Computed values

| Crystal | Space group | System | Method | Remark | Result |
|---|---|---|---|---|---|
| ZrSSe | P-3m1, #164 | - | r²SCAN+D3(BJ) | - | wavenumber of the lowest-lying optical phonon at the Brillouin zone centre (negative if imaginary) 26.55 cm⁻¹ |
| AgBO2 | C2/c | - | vdW-DF3-opt2 | - | cell volume per atom 12.2 A^3/atom |
| CaAu2AgZn2 | P-3m1 | - | r²SCAN+rVV10 | - | cell volume per atom 18.7 A^3/atom |
| cassiterite (SnO2) | - | -0.75% biaxial strain in the (100) plane | DFT (PBEsol) | - | wavenumber of the lowest-lying optical phonon at the Brillouin zone centre (negative if imaginary) 99.21 cm⁻¹ |
| Ca4MgS5 | Immm | - | MS-PBEl | - | heat of formation -2.03 eV per atom |
| Ga5ZnY | P4/mmm, #123 | - | r²SCAN+SOC | - | cell volume per atom 18.9 A^3/atom |
| Ba5Se4Te | Immm, #71 | - | MN15 | - | theoretical direct band gap 3.595 eV |
| Sc2CrN3 | I4/mmm | - | r2SCAN meta-GGA | not the ground state; without LO-TO splitting | highest Γ-point phonon frequency 641 cm⁻¹ |
| SnRaF6 | R-3, #148 | at 6 GPa | r2SCAN meta-GGA | - | static k value 6.9 |
| Zn2CdMgO4 | Cmmm, #65 | +2.25% shear strain between [010] and [001] | DD-RSH-CAM | doubtful: differences from other cells or methods may come from unequal k-meshes, smearings or other settings | theoretical direct band gap 3.571 eV |
| OsNaKO4 | I-4, #82 | - | WC | without LO-TO splitting | highest Γ-point phonon frequency 885 cm⁻¹ |
| AuAgPd2Sc2 | Amm2, #38 | - | HSE06 hybrid DFT | - | electronic DOS in a window of about ±0.2 eV centered on the Fermi energy 0.481 states/eV per atom |